First-principles data

According to r2SCAN+rVV10, the etch step (*Ge)Ge(OH)3 + H2O(g) → *GeH + Ge(OH)4(g) (H2O breaking the last Ge-Ge back bond) on H/Ge(111) at a coverage of one H on every top-layer Ge atom (1.25 nm² cell) has a zero-point energy correction to the barrier relative to the adsorbed reactant of -0.06 eV, a vibrational zero-point correction to the saddle-point energy relative to the infinitely separated reactants of 0.05 eV, a ZPE correction to the reactant adsorption energy of 0.11 eV and a zero-point contribution to ΔE_rxn from separated reactants to separated products of -0.02 eV. According to r2SCAN+rVV10, the reaction CH3(g) + H* → CH4(g) (abstraction by a radical) at a surface Si atom on H/Si(111) (1.15 nm² cell) has a ZPE correction to the activation barrier, relative to the adsorbed state of 0.00 eV, a ZPE contribution to the saddle-point energy relative to the separated reactants of 0.03 eV, a zero-point energy correction to the adsorption energy before reaction of 0.03 eV and a zero-point vibrational energy (ZPVE) correction to the reaction energy between separated reactants and separated products of 0.19 eV. At the r2SCAN+rVV10 level, the etch step (*O)2SiCl2 + Cl2(g) → (*O)SiCl3 + *OCl (Cl2 breaking the Si-O back bond; once the site has reacted with 1 HCl) on α-cristobalite SiO2(101) with 4.9 Cl per nm² (1.63 nm² cell) shows a zero-point energy correction to the barrier relative to the adsorbed reactant of -0.01 eV, a vibrational zero-point correction to the saddle-point energy relative to the infinitely separated reactants of 0.00 eV, a ZPE correction to the reactant adsorption energy of 0.02 eV and a zero-point term in the energy of reaction, referenced to the separated reactants of 0.02 eV. At the r2SCAN+rVV10 level, the reaction H2(g) + C2H5* → H* + C2H6(g) (exchange with a surface group; the molecule's H atom bonds to the surface group's C atom, and the rest of the molecule stays on the surface) at a surface Ga atom on otherwise clean GaN(10-10) (a neighbouring N bears H, 1.32 nm² cell) shows a ZPE correction to the activation barrier, relative to the adsorbed state of -0.01 eV, a ZPE contribution to the saddle-point energy relative to the separated reactants of 0.09 eV, a zero-point energy correction to the adsorption energy before reaction of 0.10 eV and a zero-point vibrational energy (ZPVE) correction to the reaction energy between separated reactants and separated products of 0.17 eV. According to r2SCAN+rVV10, the reaction N-H* + ZrCl4 → N-ZrCl3* + HCl (first ligand exchange) on TiN(111), with a full layer of NH in the places of the next N (0.93 nm² cell) has a ZPE correction to the activation barrier, relative to the adsorbed state of -0.14 eV, a ZPE contribution to the saddle-point energy relative to the separated reactants of -0.11 eV, a zero-point energy correction to the adsorption energy before reaction of 0.03 eV and a zero-point vibrational energy (ZPVE) correction to the reaction energy between separated reactants and separated products of -0.11 eV. According to r2SCAN+rVV10, the reaction O-H* + O-Ti(OEt)3* → (O)2Ti(OEt)2* + EtOH (later ligand exchange; following O-H* + Ti(OEt)4 → O-Ti(OEt)3* + EtOH; the grafted Ti is bonded to one O and one OH of the surface) on hydroxylated anatase TiO2(001) with 4.7 terminal OH/nm² (1.28 nm² cell) has a ZPE contribution to the activation energy of -0.14 eV and a zero-point correction to ΔE_rxn, to the separated products of -0.07 eV. According to r2SCAN+rVV10, the ligand transfer Cl* + HBr → Br* + HCl, which hands Br to a top Hf atom (originally bonded to 4 O and 3 Cl) on chlorinated (-111)-oriented slab of monoclinic HfO2 with 9.2 × 10¹⁴ chlorine atoms per cm² (1.31 nm² cell) (remark: includes the strain of a crowded layer) has a ZPE correction to the activation energy from the adsorbed state of -0.01 eV, a change in zero-point energy from the separated reactants to the transition state of 0.02 eV and a zero-point correction to the adsorption energy before reaction of 0.03 eV. At the r2SCAN+rVV10 level, the etch step *NH + HI(g) → I (on 1 Al) + *NH-H (HI splitting its H-I bond) on AlN(10-10) with each surface Al terminated by one F and each surface N by one H (0.93 nm² cell) shows a zero-point energy correction to the barrier relative to the adsorbed reactant of 0.01 eV, a vibrational zero-point correction to the saddle-point energy relative to the infinitely separated reactants of 0.04 eV, a ZPE correction to the reactant adsorption energy of 0.03 eV and a zero-point term in the energy of reaction, referenced to the separated reactants of 0.15 eV.